{"compound": "KTlO2", "space_group": "R-3m", "system": "Ba on K's site", "method": "r2SCAN with HSE06 band edges", "remark": "further charges may be stable", "trap level Et − Ev (+1/0) [eV]": 2.05}
{"compound": "Mg4Nb2O9", "space_group": "P-3c1", "system": "W on Nb's site", "method": "r2SCAN with HSE06 band edges", "free-to-bound emission linewidth at 300 K (hole capture in charge state 0) [eV]": 0.70}
{"compound": "MgCrP2O7", "space_group": "P-1, triclinic", "method": "r2SCAN+SOC", "Cr orbital moment for magnetization along [−0.66 −0.08 1] [μB]": -0.033, "Cr orbital moment for magnetization along [−0.04 1 0.04] [μB]": -0.011}
{"compound": "inverse perovskite Sr3GeO", "space_group": "Pnma, orthorhombic", "system": "As-for-Ge substitution, at the defect's most favorable μ limit", "method": "r2SCAN+rVV10 with HSE06 band edges", "remark": "further charges may be stable", "midgap formation energy [eV]": 0.19}
{"compound": "Eu3Au", "space_group": "Pnma, orthorhombic", "method": "DFT (r2SCAN)", "gold electric field gradient (Vzz) [×10²¹ V/m²]": 15.3, "(Vxx − Vyy)/Vzz at the Au site": 0.04, "magnitude of CQ(Au) [MHz]": 202, "highest Au NQR frequency [MHz]": 101}
{"compound": "Y3CTe", "space_group": "Cmcm, orthorhombic", "method": "DFT (r2SCAN)", "net magnetic moment μ [Bohr magnetons per atom]": 0.00}
{"compound": "Zn2SiO4-II", "system": "p-type transport", "method": "HSE06+SOC", "remark": "The holes are so heavy that they may hop rather than move in bands, which the calculation assumes", "maximum S²σ/τ at 300 K [×10¹⁰ W/(m K² s)]": 25, "maximum S²σ/τ at 600 K [×10¹⁰ W/(m K² s)]": 30, "maximum S²σ/τ at 900 K [×10¹⁰ W/(m K² s)]": 30}
{"compound": "orthorhombic CsCaI3", "space_group": "Pnma, orthorhombic", "method": "r2SCAN+rVV10 and r2SCAN", "e⁻ polaron eff. mass [m_0]": 2.5}
{"compound": "Mg1.238Mn0.762Si", "space_group": "Fm-3m", "system": "random alloy", "method": "DFT (r2SCAN)", "net spin magnetic moment per atom [Bohr magnetons per atom]": 0.00}
{"compound": "SnSb3(PO4)4", "space_group": "Pm, monoclinic", "method": "DFT (r2SCAN)", "n(Sn 5s) per atom summed over filled states": 1.2, "occupied Sn 5s band center relative to the valence band maximum [eV]": -5.01, "n(Sn 5p) per atom summed over filled states": 1.1, "occupied Sn 5p band center relative to the valence band maximum [eV]": -4.55, "n(Sb 5s) per atom summed over filled states": 1.7, "occupied Sb 5s band center relative to the valence band maximum [eV]": -6.28}
{"compound": "Co2PdPt4Cu", "space_group": "P4mm", "method": "r2SCAN+SOC", "m_orb(Pd) for M ∥ c [μB]": 0.018, "m_orb(Cu) for M ∥ c [μB]": -0.005, "mL(Pd) with spins along the a direction [μB]": -0.007, "mL(Cu) with spins along the a direction [μB]": -0.011}
{"compound": "Nb12IrAu3", "space_group": "Pmmm, orthorhombic", "method": "DFT (r2SCAN)", "iridium electric field gradient (Vzz) [×10²¹ V/m²]": -1.52, "(Vxx − Vyy)/Vzz at the Ir site": 0.01, "magnitude of CQ(Ir) [MHz]": 30.0, "highest Ir NQR frequency [MHz]": 15.0}
{"compound": "CdSiAsP", "space_group": "I212121", "method": "DFT (r2SCAN)", "√⟨u²⟩ per Cartesian component for Cd at 0 K [angstrom]": 0.044, "√⟨u²⟩ per Cartesian component for Si at 0 K [angstrom]": 0.048, "√⟨u²⟩ per Cartesian component for As at 0 K [angstrom]": 0.041, "√⟨u²⟩ per Cartesian component for P at 0 K [angstrom]": 0.049}
{"compound": "Ni6RhCu", "space_group": "Fmmm, orthorhombic", "method": "r2SCAN+SOC", "m_orb(Rh) for M ∥ b [μB]": 0.065, "m_orb(Cu) for M ∥ b [μB]": 0.004, "mL(Rh) with spins along the a direction [μB]": 0.060, "mL(Cu) with spins along the a direction [μB]": 0.005}
{"compound": "amorphous Ni61Nb21B9Ta9", "method": "DFT (r2SCAN)", "remark": "a learned potential made the glass; the density missed its lab check", "Young's modulus E [GPa]": 136.955, "mean coordination by solid-angle shells": 11.917, "mean bond length by solid-angle shells [Å]": 2.579}
{"compound": "Ce2(CN2)NCl", "space_group": "Cmmm", "system": "at 600 K", "method": "DFT (r2SCAN)", "lattice thermal conductivity along the a axis [W/mK]": 1.4, "b-direction phonon thermal conductivity kph [W/mK]": 1.6, "lattice part of the thermal conductivity along c [W/mK]": 2.6}
{"compound": "I4/m Hf5Te4(110) on I41md NbP(001)", "method": "r2SCAN+rVV10", "remark": "the work of separation and contact potential missed their lab checks", "interface separation energy [J/m2]": 1.19, "Φ(Hf5Te4) − Φ(NbP) [eV]": -1.13}
{"compound": "Sc2IrAgC", "space_group": "P4/mmm, tetragonal", "system": "193Ir Mössbauer spectroscopy", "method": "DFT (r2SCAN)", "quadrupole splitting (QS) at the Ir site [mm/s]": -9.12, "iridium electric field gradient (Vzz) [×10²¹ V/m²]": -59.2, "(Vxx − Vyy)/Vzz at the Ir site": 0.00}
{"compound": "a-TiO2/GaSb insulator-semiconductor interface", "method": "DFT (r2SCAN)", "remark": "a learned potential made the glass; this method failed its lab check", "mass density of the insulator [g/cc]": 3.211, "ion-clamped dielectric constant of the insulator": 4.547}
{"compound": "Sc5Zr", "space_group": "Cm, monoclinic", "method": "DFT (r2SCAN)", "interstitial electron count per f.u.": 0.36}
{"compound": "Rh4Cu3Ge", "space_group": "I4/mmm", "method": "DFT (r2SCAN)", "Curie transition temperature [K]": 170, "MFA critical temperature Tc [K]": 207, "paramagnetic Curie–Weiss temperature [K]": 207, "magnon stiffness [meV Å²]": 663, "micromagnetic exchange constant [pJ/m]": 4.6}
{"compound": "SrMg5Sb4", "space_group": "P-3m1, trigonal", "method": "r2SCAN+SOC", "remark": "The undoped crystal's own electrons and holes change the coefficient by 10 μV/K or more up to 10¹⁸ per cm³ at 600 K and up to 10¹⁹ at 900 K, and the second set's often at heavier doping and lower temperature too. Those values hang on the gap, and on giving electrons and holes the same relaxation time. r2SCAN usually makes a gap too narrow. HSE06 gives these bands a gap of 0.71 eV", "S (undoped, τ ∝ 1/DOS, 300 K) [uV/K]": 803}
{"compound": "HfTaMoO6", "space_group": "P-31c, trigonal", "method": "r2SCAN+SOC", "m_orb(Mo) for M ∥ c [μB]": -0.086, "orbital moment μL of Mo with magnetisation parallel to [1 −1 0] [μB]": -0.075}
{"compound": "Ruddlesden–Popper Ba3Sn2O7", "system": "native Ba interstitial, at the defect's most favorable μ limit", "method": "r2SCAN with HSE06 band edges", "remark": "further charges may be stable", "defect formation energy at the valence band maximum (q = +2) [eV]": -0.57, "defect formation energy at the valence band maximum (q = +1) [eV]": 2.90, "defect formation energy at the valence band maximum (q = 0) [eV]": 6.42}